PBE predicts that CdZn2Te3(11-20) surface [P3m1, trigonal] (6.7 Å film) has a surface energy γ of 0.22 J/m².
r2SCAN gives Bi-I(0001) surface (3.9 Å film) a surface energy γ of 0.15 J/m². In experiments on Bi (phase not stated), the mean surface energy is 0.55 J/m² (523 K).
PET-MAD-S 1.6 (machine-learned potential) gives ZrB12(001) surface [Fm-3m, cubic] (3.7 Å film) a surface energy γ of 3.52 J/m².
r2SCAN gives WMo(100) surface [C2/m, monoclinic] (4.4 Å film) a surface energy γ of 3.14 J/m².
PET-MAD-S 1.6 (machine-learned potential) gives NbAs2(100) surface [C2/m, monoclinic] (4.1 Å film) a surface energy γ of 1.10 J/m².
PET-OMat-S (machine-learned potential) gives Hf2ZrCN2(110) surface [I4mm, tetragonal] (4.5 Å film) a surface energy γ of 1.41 J/m².
PBE predicts that zinc-blende CdO(110) surface (5.4 Å film) (remark: doubtful: it includes the strain energy of another functional's geometry) has a surface energy γ of 0.73 J/m². Measurements on CdO (Fm-3m) find a mean surface energy of 0.5 J/m² (rough surface enthalpy from heat of dissolution of powder, heat of solution calorimetry).
r2SCAN gives LuNi2B2C(100) surface [I4/mmm, tetragonal] (3.5 Å film) (remark: doubtful: it includes the strain energy of another functional's geometry) a surface energy γ of 2.36 J/m².
PBEsol predicts that LiBiI4(110) surface [Imma, orthorhombic] (9.4 Å film) has a surface energy γ of 0.20 J/m².
PET-OMat-S (machine-learned potential) gives Hf2S(10-10) surface [P6_3/mmc, hexagonal] (8.8 Å film) a surface energy γ of 1.86 J/m².
PBEsol predicts that Mn3Sn(0001) surface [P6_3/mmc, hexagonal] (6.4 Å film) has a surface energy γ of 1.93 J/m².
PET-OMat-S (machine-learned potential) predicts that rutile CrO2(100) surface [P4_2/mnm, tetragonal] (8.8 Å film) has a surface energy γ of 1.21 J/m².
PBE predicts that Cd(001) surface [Fm-3m, cubic] (11.3 Å film) has a surface energy γ of 0.50 J/m². When Cd (phase not stated) is measured, the mean surface energy is 0.675 J/m² (563 to 573 K).
PET-OMat-S (machine-learned potential) gives the (010) surface of BeZnSTe [Cm] (5.8 Å film) a surface energy γ of 0.27 J/m².
r2SCAN predicts that InGaPAs(11-20) surface [R3m, rhombohedral] (8.1 Å film) (remark: doubtful: it includes the strain energy of another functional's geometry) has a surface energy γ of 0.57 J/m².
PBEsol predicts that zinc-blende MgSe(110) surface [F-43m, cubic] (16.8 Å film) has a surface energy γ of 0.50 J/m².